Computed values

We ran HSE06 + Boltzmann transport with a constant mean free path on ullmannite-type PdSbS (r2SCAN-relaxed structure) (remark: not checked against measurements) and found that its Δρ$_{⊥}$/ρ$_{0}$ (orbital, averaged over three axes, Bλ = 100 T·nm) is 1.5 %, its Δρ$_{⊥}$/ρ$_{0}$ (orbital, averaged over three axes, Bλ = 1000 T·nm) is 77 %, its longitudinal orbital magnetoresistance Δρ/ρ at Bℓ = 100 T nm, averaged over three axes is 0.43 % and its longitudinal orbital magnetoresistance Δρ/ρ at Bℓ = 1000 T nm, averaged over three axes is 13 %.
When pyrite-type nickel diarsenide (r2SCAN-relaxed structure) is calculated with r2SCAN + Boltzmann transport with a constant mean free path (remark: not checked against measurements), the Δρ$_{⊥}$/ρ$_{0}$ (orbital, averaged over three axes, Bλ = 100 T·nm) is 2.9 %, the Δρ$_{⊥}$/ρ$_{0}$ (orbital, averaged over three axes, Bλ = 1000 T·nm) is 120 %, the longitudinal orbital magnetoresistance Δρ/ρ at Bℓ = 100 T nm, averaged over three axes is 0.57 % and the longitudinal orbital magnetoresistance Δρ/ρ at Bℓ = 1000 T nm, averaged over three axes is 5.9 %.